Within PBE, the (001) facet of zirconium titanate (I41/a) (film 5.2 angstroms in thickness) is found to have a valence band maximum below the vacuum level of 7.39 eV. Sr2ZrTiO6 (I4/m) was studied in r²SCAN, where its volume equals 13.0 Å³/atom. Within PBE, Pt10AuAlAsP (Pmm2) is found to have a volume of 16.0 Å³/atom. Within rSCAN, the (11-20) surface of AlBN2 (R3m) (8.5 Å film) (remark: doubtful: it includes the strain energy of another functional's geometry) is found to have a surface energy of 1.36 J m-2.